First-principles data

When the V(Te)[0] defect (site 2 of 6) in monoclinic CdHg₅Te₆ (space group Pm) (24-atom cell) is calculated with DFT-HSE06, the computed maximum gap around the Fermi energy is 0.675 eV and the computed gap between the highest occupied and lowest unoccupied levels is 0.675 eV.

We ran DFT-PBEsol on the V(O)[0] defect (site 1 of 4) in triclinic Ag₃As₂O₈ (space group P-1) (26-atom cell) and found that its density of states N(E) averaged over approximately E_F ± 0.4 eV is 0.340 states/eV per atom.

When the Tl(In) defect (site 1 of 2) in rhombohedral InSnSb (space group R3m) (1 in 8) is calculated with rev-vdW-DF2 (remark: doubtful: it includes the strain energy of another functional's geometry), the substitution energy is -0.01 eV.

We ran DFT-HSE06 on orthorhombic SrMgSn (space group Pnma) (remark: doubtful: it includes the strain energy of another functional's geometry) and found that its formation energy per atom is -0.63 eV per atom.